Task: estimate the RPBE//r2SCAN+rVV10 result for the reaction Al* + 3 F* + 3 Hdmae(g) → Al vacancy + Al(dmae)3(g) + 3 HF(g) (dmae = 2-dimethylaminoethoxide) at a top Al atom (originally bonded to 5 F) on α-AlF3(01-12) at its fivefold site (1.92 nm² cell) (remark: r2SCAN+rVV10 missed its lab check on which materials etch).
Answer: net reaction energy per atom removed 4.19 eV

Q: What does RPBE//r2SCAN+rVV10 give for the reaction Hf* + 4 F* + Si(CH3)3(OCH3)(g) → Hf vacancy + HfF3(OCH3)(g) + SiF(CH3)3(g) at a top Hf atom (originally bonded to 6 F; already out on the surface, 6.3 Å from its lattice site) on F-covered monoclinic HfO2(-111), 18.3 F atoms/nm² (rebuilt surface structure, A_cell = 1.31 nm²) (remark: r2SCAN+rVV10 missed its lab check on which materials etch; the surface has many rebuilt forms, and lower ones may exist; the surface is metastable, as it has a lower form)?
A: The net reaction energy per atom removed is 0.70 eV.

Q: What does r2SCAN+rVV10 give for the etch reaction ScF3(s) + CH3COOH(g) → ScF2(CH3COO)(g) + HF(g) of bulk ScF3 crystal (Pm-3m)?
A: The net reaction energy per atom removed is 3.29 eV.